Relaxed structures from a DFT study of one Ar atom on free-standing monolayer 1H-MoS2 with two S vacancies, one in each face and as close as they can be

They can include metastable forms, forms that only their symmetry keeps from distorting, and reference structures, such as a clean host or a free molecule. Many lattices were held, and may come from another functional. Learned potentials proposed many of the starting structures, and made any amorphous part.

A sheet (1 Ar, 27 Mo and 52 S atoms), relaxed in r2SCAN+rVV10:
80
Lattice="14.2902 8.2505 0 -14.2902 8.2505 0 0 0 17" pbc="T T F"
S -1.538 2.631 5.712
S 1.543 2.631 5.712
S -4.749 2.741 5.712
S -9.557 5.517 5.716
S -6.356 5.501 5.714
S -3.163 5.466 5.713
S 0.002 5.46 5.716
S 3.168 5.466 5.712
S 6.36 5.501 5.714
S -4.761 8.248 5.716
S -1.585 8.24 5.713
S 1.59 8.24 5.713
S 4.766 8.248 5.716
S -11.237 8.265 5.712
S -7.969 8.254 5.713
S 7.974 8.255 5.713
S 11.241 8.265 5.712
S -9.536 10.991 5.712
S -6.343 11.002 5.714
S -3.151 11.022 5.712
S 0.002 11.011 5.711
S 3.156 11.022 5.713
S 6.347 11.002 5.714
S -4.728 13.767 5.716
S -1.508 13.847 5.712
S 1.513 13.847 5.712
Mo -1.419 0.818 7.265
Mo -3.152 3.62 7.268
Mo 0.003 3.599 7.267
Mo 3.157 3.62 7.268
Mo -6.346 3.663 7.269
Mo -11.168 6.447 7.268
Mo -7.956 6.422 7.269
Mo -4.755 6.403 7.269
Mo -1.582 6.393 7.268
Mo 1.587 6.394 7.268
Mo 4.76 6.403 7.269
Mo 7.961 6.422 7.269
Mo -12.866 9.069 7.265
Mo -9.573 9.168 7.268
Mo -6.362 9.165 7.269
Mo -3.167 9.175 7.268
Mo 0.002 9.167 7.268
Mo 3.171 9.175 7.269
Mo 6.366 9.165 7.269
Mo 9.578 9.168 7.268
Mo -7.939 11.913 7.269
Mo -4.745 11.928 7.269
Mo 4.75 11.928 7.269
Mo -1.558 11.955 7.268
Mo 1.563 11.955 7.268
Mo -3.116 14.697 7.268
Mo 0.002 14.856 7.265
S -1.537 2.628 8.822
S 1.543 2.629 8.822
S -4.748 2.74 8.826
S -9.559 5.517 8.822
S -6.355 5.5 8.824
S -3.162 5.465 8.825
S 0.002 5.458 8.82
S 3.167 5.466 8.825
S 6.36 5.501 8.824
S -4.761 8.248 8.822
S -1.585 8.24 8.823
S 1.589 8.24 8.823
S 4.766 8.248 8.822
S -11.239 8.266 8.822
S -7.97 8.255 8.825
S 7.975 8.254 8.825
S 11.245 8.265 8.822
S -9.537 10.991 8.825
S -6.343 11.002 8.824
S -3.151 11.023 8.824
S 0.002 11.011 8.825
S 3.155 11.023 8.825
S 6.348 11.002 8.824
S -4.727 13.768 8.821
S -1.506 13.848 8.822
S 1.511 13.848 8.821
Ar -14.194 8.203 11.289

A sheet (1 Ar, 27 Mo and 52 S atoms), relaxed in r2SCAN+rVV10:
80
Lattice="14.2902 8.2505 0 -14.2902 8.2505 0 0 0 17" pbc="T T F"
S -1.541 2.634 5.699
S 1.541 2.634 5.699
S -4.752 2.744 5.699
S 4.752 2.743 5.699
S -9.56 5.52 5.703
S -6.358 5.504 5.701
S -3.165 5.469 5.699
S 0 5.462 5.703
S 3.166 5.469 5.699
S 6.358 5.504 5.701
S 9.56 5.519 5.702
S -1.587 8.242 5.701
S 1.587 8.243 5.701
S -11.238 8.268 5.699
S -7.971 8.257 5.7
S -4.763 8.25 5.704
S 4.764 8.25 5.703
S 7.972 8.257 5.699
S 11.239 8.268 5.699
S -6.345 11.005 5.701
S -3.153 11.025 5.699
S 0 11.014 5.699
S 3.153 11.025 5.7
S 6.345 11.005 5.701
S -1.51 13.849 5.699
S 1.511 13.85 5.699
Mo -1.421 0.821 7.252
Mo 1.421 0.821 7.252
Mo -3.154 3.623 7.255
Mo 0 3.601 7.254
Mo 3.154 3.623 7.256
Mo -6.349 3.666 7.256
Mo 6.349 3.666 7.256
Mo -11.171 6.45 7.255
Mo -7.959 6.425 7.256
Mo -4.757 6.406 7.256
Mo -1.584 6.396 7.256
Mo 1.585 6.396 7.256
Mo 4.758 6.406 7.256
Mo 7.959 6.425 7.255
Mo 11.171 6.45 7.254
Mo -9.575 9.17 7.256
Mo -6.364 9.167 7.256
Mo -3.169 9.178 7.256
Mo 0 9.169 7.256
Mo 3.169 9.178 7.256
Mo 6.364 9.167 7.256
Mo 9.575 9.17 7.255
Mo -4.746 11.931 7.256
Mo 4.747 11.931 7.256
Mo -1.561 11.957 7.255
Mo 1.561 11.958 7.256
Mo 0 14.86 7.252
S -1.539 2.631 8.809
S 1.539 2.631 8.809
S -4.751 2.743 8.812
S 4.751 2.743 8.813
S -9.562 5.52 8.808
S -6.358 5.503 8.811
S -3.165 5.468 8.812
S 0 5.46 8.808
S 3.165 5.468 8.812
S 6.359 5.504 8.811
S 9.562 5.52 8.808
S -1.587 8.242 8.811
S 1.587 8.242 8.811
S -11.242 8.268 8.81
S -7.972 8.257 8.812
S -4.763 8.25 8.808
S 4.764 8.25 8.808
S 7.972 8.257 8.812
S 11.243 8.268 8.809
S -6.344 11.005 8.811
S -3.153 11.026 8.812
S 0 11.015 8.812
S 3.153 11.026 8.812
S 6.345 11.005 8.811
S -1.509 13.853 8.809
S 1.509 13.853 8.809
Ar -0.007 0.029 11.301

A sheet (1 Ar, 27 Mo and 52 S atoms), relaxed in r2SCAN+rVV10:
80
Lattice="14.2902 8.2505 0 -14.2902 8.2505 0 0 0 17" pbc="T T F"
Ar -0.004 16.496 5.703
S -1.54 2.631 8.187
S 1.54 2.631 8.187
S -4.751 2.743 8.183
S 4.751 2.743 8.183
S -9.561 5.52 8.188
S -6.358 5.504 8.185
S -3.165 5.469 8.184
S 0 5.461 8.188
S 3.165 5.469 8.184
S 6.358 5.504 8.185
S 9.561 5.52 8.188
S -1.587 8.243 8.185
S 1.587 8.243 8.185
S -11.242 8.268 8.187
S -7.972 8.257 8.184
S -4.763 8.251 8.187
S 4.763 8.251 8.187
S 7.972 8.257 8.184
S 11.242 8.268 8.187
S -6.345 11.005 8.185
S -3.153 11.026 8.184
S 0 11.015 8.183
S 3.153 11.026 8.184
S 6.345 11.005 8.185
S -1.509 13.852 8.187
S 1.509 13.852 8.187
Mo -1.421 0.821 9.744
Mo 1.421 0.82 9.744
Mo -3.154 3.623 9.74
Mo 0 3.602 9.741
Mo 3.154 3.623 9.74
Mo -6.349 3.666 9.74
Mo 6.349 3.666 9.74
Mo -11.171 6.45 9.741
Mo -7.959 6.425 9.74
Mo -4.757 6.406 9.74
Mo -1.585 6.396 9.74
Mo 1.585 6.396 9.74
Mo 4.757 6.406 9.74
Mo 7.959 6.425 9.74
Mo 11.171 6.45 9.741
Mo -9.575 9.171 9.74
Mo -6.364 9.168 9.74
Mo -3.169 9.178 9.74
Mo 0 9.17 9.74
Mo 3.169 9.178 9.74
Mo 6.364 9.168 9.74
Mo 9.575 9.171 9.74
Mo -4.747 11.931 9.74
Mo 4.747 11.931 9.74
Mo -1.561 11.957 9.74
Mo 1.561 11.958 9.74
Mo 0 14.86 9.744
S -1.541 2.634 11.297
S 1.541 2.634 11.297
S -4.752 2.744 11.297
S 4.752 2.744 11.297
S -9.56 5.52 11.293
S -6.358 5.504 11.295
S -3.166 5.469 11.296
S 0 5.462 11.293
S 3.166 5.469 11.296
S 6.358 5.504 11.295
S 9.56 5.52 11.293
S -1.587 8.243 11.295
S 1.587 8.243 11.295
S -11.238 8.268 11.297
S -7.971 8.258 11.296
S -4.763 8.251 11.292
S 4.763 8.251 11.292
S 7.971 8.258 11.296
S 11.238 8.268 11.297
S -6.345 11.005 11.295
S -3.154 11.025 11.296
S 0 11.014 11.297
S 3.154 11.025 11.296
S 6.345 11.005 11.295
S -1.511 13.849 11.297
S 1.511 13.85 11.297
